Calculated properties

Crystal; System; Functional; Remark; Result
otherwise hydrogen-covered silicon (001)-(2×1) surface with SB steps in the nonrebonded configuration; reaction SiHCl3(g) → SiCl3* + H* (dissociative adsorption) at two neighbouring atoms of a step's edge (bare Si and bare Si), surface supercell of 4.73 nm²; transition-state theory on HSE06-D3(BJ)//r²SCAN+rVV10; "r2SCAN+rVV10 missed its lab check on barriers; a spin crossing wasn't calculated; its electronic state is in doubt"; "log10 of the rate of crossing the barrier in s⁻¹ (from the gas at 1 Torr, per free site, 400 °C) 2.3; log10 of the rate of crossing the barrier in s⁻¹ (from the gas at 1 Torr, per free site, 600 °C) 2.2; log10 of the rate of crossing the barrier in s⁻¹ (from the gas at 1 Torr, per free site, 800 °C) 2.2; log10 of the rate of crossing the barrier in s⁻¹ (from the gas at 1 Torr, per free site, 1000 °C) 2.2; log10 of the rate constant of crossing the barrier in s⁻¹ (from the adsorbed state, 400 °C) 9.4; log10 of the rate constant of crossing the barrier in s⁻¹ (from the adsorbed state, 600 °C) 10.1"
2×1-reconstructed Si₀.₅Ge₀.₅(100) surface, one F per dimer atom; "etch step (*Ge)2GeF2 + HF(g) → (*Ge)GeF3 + *GeH (HF breaking the Ge-Ge back bond; once the site has reacted with 1 F2), cell area 1.22 nm²"; transition-state theory on ωB97M-V//r²SCAN+rVV10 with a CCSD(T) cluster correction; "r2SCAN+rVV10 missed its lab check on barriers; one random arrangement of the alloy"; "log10 of the rate of crossing the barrier in s⁻¹ (from the gas at 1 Torr, per free site, 25 °C) -25.2; log10 of the rate of crossing the barrier in s⁻¹ (from the gas at 1 Torr, per free site, 250 °C) -13.1; log10 of the rate of crossing the barrier in s⁻¹ (from the gas at 1 Torr, per free site, 600 °C) -6.6; log10 of the rate constant of crossing the barrier in s⁻¹ (from the adsorbed state, 25 °C) -23.1; log10 of the rate constant of crossing the barrier in s⁻¹ (from the adsorbed state, 250 °C) -7.7; log10 of the rate constant of crossing the barrier in s⁻¹ (from the adsorbed state, 600 °C) 0.4"
F-terminated α-quartz SiO₂(0001) (9.7 F/nm²); "etch step (*O)SiF3 + HF(g) → *OH + SiF4(g) (HF breaking the last Si-O back bond; once the site has reacted with 1 HF), in-plane cell area of 1.44 nm²"; transition-state theory on HSE06-D3(BJ)//r²SCAN+rVV10 with a ωB97M-V cluster correction; r2SCAN+rVV10 missed its lab check on barriers; "log10 of the rate of crossing the barrier in s⁻¹ (from the gas at 1 Torr, per free site, 25 °C) -14.2; log10 of the rate of crossing the barrier in s⁻¹ (from the gas at 1 Torr, per free site, 250 °C) -7.3; log10 of the rate of crossing the barrier in s⁻¹ (from the gas at 1 Torr, per free site, 600 °C) -3.6; log10 of the rate constant of crossing the barrier in s⁻¹ (from the adsorbed state, 25 °C) -8.3; log10 of the rate constant of crossing the barrier in s⁻¹ (from the adsorbed state, 250 °C) -0.1"
bilayer-stepped 4H-SiC(0001):H surface; reaction SiH3(g) + H* → SiH4(g) (abstraction by a radical) at a surface C atom at a step's edge, surface supercell of 2.62 nm²; transition-state theory on rev-vdW-DF2//r²SCAN+rVV10; "r2SCAN+rVV10 missed its lab check on barriers; a barrierless path may exist"; "log10 of the rate of crossing the barrier in s⁻¹ (from the gas at 1 Torr, per free site, 1100 °C) 2.7; log10 of the rate of crossing the barrier in s⁻¹ (from the gas at 1 Torr, per free site, 1350 °C) 3.0; log10 of the rate of crossing the barrier in s⁻¹ (from the gas at 1 Torr, per free site, 1600 °C) 3.3"
anatase TiO₂(001) with a terminal hydroxyl coverage of 4.7 OH/nm²; reaction O-H* + MoO2Cl2 → O-MoO2Cl* + HCl (first ligand exchange), surface supercell of 1.28 nm²; transition-state theory on RPBE//r²SCAN+rVV10; "r2SCAN+rVV10 missed its lab check on barriers; the products lie above the transition state"; "log10 of the rate of crossing the barrier in s⁻¹ (from the gas at 1 Torr, per free site, 100 °C) -9.8; log10 of the rate of crossing the barrier in s⁻¹ (from the gas at 1 Torr, per free site, 200 °C) -7.9; log10 of the rate of crossing the barrier in s⁻¹ (from the gas at 1 Torr, per free site, 300 °C) -6.6; log10 of the rate of crossing the barrier in s⁻¹ (from the gas at 1 Torr, per free site, 400 °C) -5.7"
pristine Re(0001) surface; etch step HF(g) → F (on 3 Re) + H (on 3 Re) (HF breaking its H-F bond), cell area 1.05 nm²; transition-state theory on RPBE//r²SCAN+rVV10; not checked against measurements; "log10 of the rate of crossing the barrier in s⁻¹ (from the gas at 1 Torr, per free site, 25 °C) -1.6; log10 of the rate of crossing the barrier in s⁻¹ (from the gas at 1 Torr, per free site, 250 °C) 0.4; log10 of the rate of crossing the barrier in s⁻¹ (from the gas at 1 Torr, per free site, 600 °C) 1.6"
hydrogen-covered germanium (111) surface; "reaction SiH2Cl2(g) + H* → SiHCl2* + H2(g) (exchange with a surface group; the two bonds swap partners) at a surface Ge atom, surface supercell of 1.25 nm²"; transition-state theory on ωB97M-V//r²SCAN+rVV10 with a CCSD(T) cluster correction; not checked against measurements; "log10 of the rate of crossing the barrier in s⁻¹ (from the gas at 1 Torr, per free site, 300 °C) -18.6; log10 of the rate of crossing the barrier in s⁻¹ (from the gas at 1 Torr, per free site, 400 °C) -15.5; log10 of the rate of crossing the barrier in s⁻¹ (from the gas at 1 Torr, per free site, 500 °C) -13.2; log10 of the rate constant of crossing the barrier in s⁻¹ (from the adsorbed state, 300 °C) -9.8; log10 of the rate constant of crossing the barrier in s⁻¹ (from the adsorbed state, 400 °C) -6.5; log10 of the rate constant of crossing the barrier in s⁻¹ (from the adsorbed state, 500 °C) -4.0"
β-Si₃N₄(0001) bearing 6.0 NH₂ groups and 6.0 NH groups per nm²; reaction N-H* + WCl5 → N-WCl4* + HCl (first ligand exchange), surface supercell of 1.50 nm²; transition-state theory on rev-vdW-DF2//r²SCAN+rVV10; "r2SCAN+rVV10 missed its lab check on barriers; a lower path may exist"; "log10 of the rate of crossing the barrier in s⁻¹ (from the gas at 1 Torr, per free site, 400 °C) 4.4; log10 of the rate constant of crossing the barrier in s⁻¹ (from an intermediate, 100 °C) 5.5; log10 of the rate constant of crossing the barrier in s⁻¹ (from an intermediate, 200 °C) 7.0; log10 of the rate constant of crossing the barrier in s⁻¹ (from an intermediate, 300 °C) 7.9; log10 of the rate constant of crossing the barrier in s⁻¹ (from an intermediate, 400 °C) 8.6"
fluorinated alpha-Al₂O₃(0001), 10.2 F/nm²; ligand transfer F* + Hhfac → hfac* + HF, which hands hfac to a top Al atom (originally bonded to 2 O and 2 F), cell area 1.37 nm²; transition-state theory on RPBE//r²SCAN+rVV10; "r2SCAN+rVV10 missed its lab check on barriers; the starting site has a lower form"; "log10 of the rate of crossing the barrier in s⁻¹ (from the gas at 1 Torr, per free site, 150 °C) -14.7; log10 of the rate of crossing the barrier in s⁻¹ (from the gas at 1 Torr, per free site, 250 °C) -12.2; log10 of the rate of crossing the barrier in s⁻¹ (from the gas at 1 Torr, per free site, 350 °C) -10.5"
bare Cu(111); reaction AlMe3 → AlMe2* + Me* (dissociative adsorption), 0.88 nm² cell; transition-state theory on RPBE//r²SCAN+rVV10; r2SCAN+rVV10 missed its lab check on barriers; log10 of the rate of crossing the barrier in s⁻¹ (from the gas at 1 Torr, per free site, 400 °C) -4.2
bare a-HfO₂ slab; "etch step *Hf + *OH + HF(g) → *Hf-F + H2O(g) (HF turning OH into H2O; once the site has reacted with 1 HF), cell area 1.19 nm²"; transition-state theory on RPBE//r²SCAN+rVV10; "not checked against measurements; one patch of a glass that a learned potential made; the products lie above the transition state"; "log10 of the rate of crossing the barrier in s⁻¹ (from the gas at 1 Torr, per free site, 250 °C) 2.4; log10 of the rate of crossing the barrier in s⁻¹ (from the gas at 1 Torr, per free site, 600 °C) 2.5; log10 of the rate constant of crossing the barrier in s⁻¹ (from the adsorbed state, 25 °C) 10.4"
clean AlN(101̄0) surface; "etch step *NH + HCl(g) → Cl (on 1 Al) + *NH-H (HCl splitting its H-Cl bond; once the site has reacted with 1 HCl), in-plane cell area of 0.93 nm²"; transition-state theory on RPBE//r²SCAN+rVV10; not checked against measurements; "log10 of the rate of crossing the barrier in s⁻¹ (from the gas at 1 Torr, per free site, 600 °C) 1.8; log10 of the rate constant of crossing the barrier in s⁻¹ (from the adsorbed state, 25 °C) 7.0"
H/GaN(0001) (adsorbed H outside the reacting site, 1 Sc atom in the nearest like top-layer site not bonded to it); "reaction NH3(g) + CH3* → NH2* + CH4(g) (exchange with a surface group; the molecule's H atom bonds to the surface group's C atom, and the rest of the molecule stays on the surface) at a surface Ga atom, 0.75 ML H coverage, H on an adjacent Ga, 1.05 nm² surface cell"; transition-state theory on RPBE//r²SCAN+rVV10; "not checked against measurements; the barrier may be largely the molecule's release from another site; the surface rearranged as it relaxed"; "log10 of the rate of crossing the barrier in s⁻¹ (from the gas at 1 Torr, per free site, 700 °C) -5.0; log10 of the rate of crossing the barrier in s⁻¹ (from the gas at 1 Torr, per free site, 900 °C) -3.8; log10 of the rate of crossing the barrier in s⁻¹ (from the gas at 1 Torr, per free site, 1100 °C) -2.9"